Calculated properties

LDA run on Ag2ZnSnO4 [P-3m1] finished: mean density of states in a window of roughly ±0.2 eV centred on EF = 0.543 states/eV per atom
GGA-PBE run on Sn₂PbSi (tin lead silicide) [Pmm2, no. 25] finished: ρ = 5.850 g/cm^3, mean nearest-neighbor separation = 2.741 Å, a-axis length = 4.509 Å, cell length b = 4.569 Å, unit-cell edge length c = 6.512 Å, average nearest-neighbor distance at the 4-coordinate Pb site = 2.825 Å
GGA-PBEsol run on HfNiTi2Si4 [P4/mmm] finished: mean density of states in a window of roughly ±0.2 eV centred on EF = 0.576 states/eV per atom
r²SCAN run on InAl₂P₂As [Imm2, no. 44] finished: average electron effective mass = 0.34 mₑ